Calculated properties

With r2SCAN+rVV10, we obtain for the etch step (*Ge)2SiCl2 + Cl(g) → (*Ge)SiCl3 + *Ge• (Cl• breaking the Si-Ge back bond, from the Si side; once the site has reacted with 1 Cl2) on Si0.5Ge0.5(100)-(2×1) with its dimer atoms each bearing one Cl (Si site with initial d(Si–Cl) = 2.03, 2.09 Å and d(Si–Ge) = 2.37, 2.43 Å, 1.22 nm² supercell) (remark: includes the strain of a crowded layer; one random arrangement of the alloy; the saddle covers only a later part of the step; the saddle may be that of another motion) a r(Si-Cl) at the TS, bond formed of 3.61 Å, an interatomic Si-Ge distance in the activated complex (bond cleaved by the reaction) of 2.50 Å and a lower limit of the imaginary vibrational frequency at the transition state of 26 cm^-1.